Calculated properties

## α-cristobalite SiO2(101) with 4.9 single silanols per nm², band of the Si-O stretch of O bonded to Hf and Si (mixed with the Hf-O stretch of O bonded to Hf and Si; one mode per cell) at the reacting site after the step O-HfCl3* + H2S → O-HfCl2(SH)* + HCl (earlier: HfCl4 binds at O-H and loses Cl as HCl), 1.6 nm² cell
DFT-PBEsol results
remark: not checked against measurements; the product may have lower forms
infrared band strength per cell for out-of-plane polarisation: 280 km/mol

## Ru(0001) surface with a (2×2) overlayer of O in hcp hollows at 0.25 ML coverage, band of the antisymmetric Ru-O stretch of O bonded to three Ru and Si (one mode per cell) at the reacting site after the step SiMe3(NMe2) → SiMe3* + NMe2*, cell area 1.0 nm²
DFT-PBEsol results
remark: not checked against measurements; the product may have lower forms
infrared band strength per cell for out-of-plane polarisation: 0.0 km/mol

## bare Si(001)-2×1, band of the Ge-H stretch of GeH2 bonded to Ge (the lower in wavenumber of 2 such; one mode per cell) at the reacting site after the step Ge2H6(g) → Ge2H5* + H* (at the two atoms of one dimer (bare Si and bare Ge)), cell area 2.4 nm²
DFT-PBEsol results
remark: not checked against measurements; the product may have lower forms; rough, from few k-points
IR intensity per cell summed over both in-plane directions: 76 km/mol

## pristine m-HfO2(-111) surface, band of the symmetric N-C stretch of CH3 bonded to N (mixed with the Si-O stretch of O bonded to two Hf and Si; the higher in wavenumber of 2 such; one mode per cell) at the reacting site after the step SiMe2(NMe2)2 → SiMe2(NMe2)* + NMe2*, cell area 1.3 nm²
r2SCAN+rVV10 results
remark: not checked against measurements; the product may have lower forms
infrared band strength per cell for out-of-plane polarisation: 130 km/mol

## (0001)-oriented α-Al2O3 with a hydroxylated surface (15.3 bridging OH sites/nm²), band of the bend of OH bonded to two Al (mixed with the Mo-F stretch of F bonded to Mo; the 4th highest in wavenumber of 4 such; one mode per cell) at the reacting site before the step O-H* + O-MoF5* → (O)2MoF4* + HF (earlier: MoF6 binds at O-H and loses F as HF), cell area 1.4 nm²
r2SCAN+rVV10 results
remark: not checked against measurements; less sure, as it couples to atoms that were held
infrared band strength per cell for out-of-plane polarisation: 0.5 km/mol

## amorphous InGaZnO4 with 6.9 OH per nm², band of the O-H stretch of hydrogen-bonded OH bonded to Ga and In (one mode per cell) at the reacting site before the step O-GaMe2* + H2O → O-GaMe(OH)* + CH4 (earlier: GaMe3 binds at O-H and loses Me as CH4), 1.2 nm² cell
rev-vdW-DF2 results
remark: not checked against measurements; one small patch, and a learned potential made the glass
infrared band strength per cell for out-of-plane polarisation: 4.2 km/mol

## bare molybdenum (110) substrate, band of the symmetric stretch of H bonded to Mo and Si (mixed with the antisymmetric stretch of H bonded to Mo and Si; one mode per cell) at the reacting site after the step SiH3* → SiH2* + H* (earlier: SiH4 dissociates at its bond to H), cell area 1.1 nm²
r2SCAN+rVV10 results
remark: not checked against measurements; the product may have lower forms
infrared band strength per cell for out-of-plane polarisation: 8.9 km/mol

## bare β-Si3N4(0001), band of the C-H stretch of CH3 bonded to Si (the lower in wavenumber of 2 such; one mode per cell) at the reacting site after the step SiMe3(NMe2) → SiMe3* + NMe2*, 1.5 nm² cell
DFT-PBEsol results
remark: not checked against measurements; the product may have lower forms; rough, from few k-points
IR intensity per cell summed over both in-plane directions: 9.9 km/mol

## hexagonal La2O3(0001) hydroxylated to 10.0 OH groups per nm², band of the antisymmetric La-O stretch of OH bonded to three La (mixed with the bend of OH bonded to three La; 2 modes per cell) at the reacting site after the step O-H* + MoO2Cl2 → O-MoO2Cl* + HCl, cell area 1.2 nm²
DFT-PBEsol results
remark: not checked against measurements; one of several forms of this termination; the product may have lower forms; less sure, as it couples to atoms that were held; rough, from few k-points
IR intensity per cell summed over both in-plane directions: 420 km/mol